TiSn3S8 (space group P3m1); DFT (LDA) (remark: doubtful: it includes the strain energy of another functional's geometry); E_f: -0.71 eV/atom
Ir2Pd3RuSi3 (space group Cm); optB88-vdW (remark: doubtful: it includes the strain energy of another functional's geometry); E_f: -0.42 eV/atom